Computed values

Ra2LaI2Br5 (P21/m) by HSE06 hybrid DFT => calculated band gap 4.29 eV
monoclinic LiCuO₂ (P2₁/c) by HSE06 hybrid DFT => calculated band gap 2.39 eV
RbGeTaS5 (P-1) by HSE06 hybrid DFT => calculated band gap 1.65 eV; vs measured: band gap 1.92 eV (triclinic)
rhombohedral Li₃PbSb₃Te₇ (R3) by HSE06 hybrid DFT => calculated band gap 0.93 eV
hexagonal Hf₃Zr₃IrAl₂ (P6̄2m) by r2SCAN meta-GGA => calculated band gap 0.00 eV
RbLiSnO2 (C2/m) by HSE06 hybrid DFT => calculated band gap 2.82 eV
orthorhombic TbPO₄ (Cmcm) by HSE06 hybrid DFT (remark: 4f levels left out) => calculated band gap 8.00 eV
Mg3GaN3 (R3m) by HSE06 hybrid DFT => calculated band gap 2.44 eV
cubic Ba₂ScVO₆ (Fm3̄m) by r2SCAN meta-GGA => calculated band gap 1.67 eV
NaHS (R3m) by HSE06 hybrid DFT => calculated band gap 4.48 eV
tetragonal Pa₃Ir (I4̄2m) by r2SCAN meta-GGA => calculated band gap 0.00 eV
beta-ZrI₂ by HSE06 hybrid DFT => calculated band gap 0.66 eV; vs measured: band gap 0.1 eV (β (WTe2 type), approximate, electrical)